α-cristobalite SiO$_{2}$(101) with a single-silanol density of 4.9 nm⁻², band of the O-H stretch of weakly hydrogen-bonded OH bonded to Si (the higher in wavenumber of 2 such; 3 modes per cell) at the reacting site before the step O-H* + Si(nPr)(OMe)3 → O-Si(nPr)(OMe)2* + MeOH, supercell cross-section 1.6 nm²; GGA-PBEsol (remark: such values missed their lab check in r2SCAN+rVV10); harmonic wavenumber (intensity-weighted mean) 3588 cm-1